First-principles data

With r2SCAN shifted to the HSE06 gap, we obtain for ZnTi(BO3)2 [P21/c] a refractive index at 589 nm (at 19° from c) of 2.01, a refractive index at 589 nm (along b) of 2.04 and a refractive index at 589 nm (at 49° from a) of 2.09.
With r2SCAN meta-GGA, we obtain for Sc4ZrIn [Pmmm] a quadrupole coupling size (In) of 320 MHz and a highest NQR line (In) of 52.9 MHz.
With r2SCAN meta-GGA, we obtain for SrTi2Pt2 [I4/mmm] a plasma frequency of 3.31 eV, a rms Fermi velocity of 3.67 ×10⁵ m/s, a resistivity times mean free path of 17.8 ×10⁻¹⁶ Ω m², a lowest plasma frequency of 2.72 eV, a highest plasma frequency of 3.57 eV and a resistivity times mean free path along best axis of 15.9 ×10⁻¹⁶ Ω m².
With r2SCAN with spin–orbit coupling, we obtain for Zn4InGaO7 [#194] a valence spin splitting of 0.00 meV, a valence spin splitting coefficient α of 0.00 eV Å, a conduction spin splitting of 0.00 meV and a conduction spin splitting coefficient α of 0.00 eV Å.